| crystal | space group | functional | result |
|---|---|---|---|
| Zr4O7F | P-43m | r2SCAN meta-GGA | RMS Fermi velocity vF,rms 1.32 10⁵ m/s; plasma frequency for light polarized along a 1.68 eV; Drude plasma frequency for E ∥ b 1.68 eV; c-axis plasma frequency 1.68 eV |
| HfN4Sc3 | No. 139 | r2SCAN meta-GGA | RMS Fermi velocity vF,rms 8.72 10⁵ m/s; plasma frequency for light polarized along a 5.26 eV; Drude plasma frequency for E ∥ b 5.26 eV; c-axis plasma frequency 4.77 eV |
| aurostibite (gold diantimonide) | - | r2SCAN meta-GGA | RMS Fermi velocity vF,rms 7.75 10⁵ m/s; plasma frequency for light polarized along a 4.88 eV; Drude plasma frequency for E ∥ b 4.88 eV; c-axis plasma frequency 4.88 eV |
| CsNiPb4 | No. 140 | r2SCAN meta-GGA | RMS Fermi velocity vF,rms 3.45 10⁵ m/s; intermediate plasma frequency ωp normalized to the smallest ωp 2.6 |